{"compound": "rhombohedral ZnSn₅P₆O₂₄", "space_group": "R3", "method": "r²SCAN", "calculated electronic band gap [eV]": 4.3}
{"compound": "monoclinic W₃CsS₇", "space_group": "C2", "method": "r²SCAN+rVV10", "density [g/cm^3]": 5.76, "energy above the convex hull of competing phases [meV per atom]": 65, "cohesive energy per atom [eV per atom]": 5.27}
{"compound": "tetragonal GdHO", "space_group": "P4/nmm", "method": "HSE", "calculated electronic band gap [eV]": 2.7}
{"compound": "Si2ON2", "space_group": "Aea2", "system": "(011) surface", "method": "r²SCAN", "remark": "may be polar", "surface energy σ [J/m^2]": 2.9}
{"compound": "ZnAlAsS", "space_group": "Pmn21", "method": "r²SCAN", "formation energy [eV per atom]": -0.8}
{"compound": "orthorhombic Ge₁₁Si₆", "space_group": "Imm2", "method": "HSE", "volume per atom [Å³/atom]": 25}
{"compound": "monoclinic LiGeSeS", "space_group": "C2/m", "method": "r²SCAN+D4", "density [g/cm^3]": 3.24, "energy above the convex hull of competing phases [meV per atom]": 79}
{"compound": "tetragonal Hg₁₅Ag₈EuB₈Se₃₂", "space_group": "P4̄", "method": "r²SCAN+rVV10", "volume per atom [Å³/atom]": 24}
{"compound": "rhombohedral InLaN₂", "space_group": "R3̄m", "method": "HSE", "calculated electronic band gap [eV]": 1.9}
{"compound": "monoclinic Ti₆O₇N₃", "space_group": "Cm", "system": "(010) slab", "method": "r²SCAN", "surface energy σ [J/m^2]": 1.1}
{"compound": "Ti4CoGa", "space_group": "P4/mcc", "system": "no spin", "method": "r²SCAN", "density [g/cm^3]": 5.65, "cohesive energy per atom [eV per atom]": 4.64, "N(EF) [per eV per atom]": 1.308}
{"compound": "orthorhombic AlKAs₄", "space_group": "Pnma", "method": "HSE", "formation energy [eV per atom]": -0.4}